Crystal & Space group & System & Method & Principal ¹³C hyperfine value (smallest in size) [MHz] & Principal ¹³C hyperfine value (middle in size) [MHz] & Principal ¹³C hyperfine value (largest in size) [MHz] & Core-polarization part of the isotropic ¹³C hyperfine coupling [MHz] \\
\hline
carbon & Fd-3m & substitutional Nb (Nb_C), charge 0, spin 1/2, about D2d symmetry, nucleus: C with 4 C at 1.54 to 1.56 Å, 2.95 Å from the atom with the most spin, mean of 8 alike & HSE06 & 1.52 & 1.71 & 3.69 & 0.17 \\
4H-SiC & P63mc & Mg on Si's site next to interstitial O, 4H polytype, charge -1, spin 1/2, on the quasi-cubic site of Si, about Cs symmetry, nucleus: C with 4 Si at 1.86 to 1.90 Å, 2.83 Å from the atom with the most spin, mean of 2 alike & HSE06 & 16.7 & 17.0 & 28.7 & -3.65 \\